DFT results

crystal	system	theory	mean density of states in a window of roughly ±0.4 eV centred on EF [states/eV per atom]	electron spin polarization in an energy window around EF [%]	highest spin magnetic moment among all atomic sites [μ_B]
D0c Pt3Al	substitutional iron on the aluminum site (Fe_Al), 1/8 substitution	N12	0.614	-4.79	3.192